Simulation summary

| formula | space group | functional | energy of formation [eV/atom] |
|---|---|---|---|
| LaCm4N5 | No. 79 | r2SCAN meta-GGA | -1.55 |
| C14H16N2O | No. 2 | r²SCAN+rVV10 | -0.11 |
| AgCu4U | No. 216 | r2SCAN meta-GGA | -0.01 |
| C19H12O2S | No. 2 | r²SCAN+rVV10 | -0.07 |
| MgRhPdCu | F-43m | r2SCAN meta-GGA | -0.28 |
| AlRu5Si4 | No. 123 | r2SCAN meta-GGA | -0.71 |
| CsBiUO6 | Imma | r2SCAN meta-GGA | -2.21 |
| Cl6NaOs | No. 84 | r²SCAN+rVV10 | -1.06 |